Within r2SCAN, Sr2YBiO6 [P2_1/c, monoclinic] is found to have an elastic constant C46 of 3.6 GPa.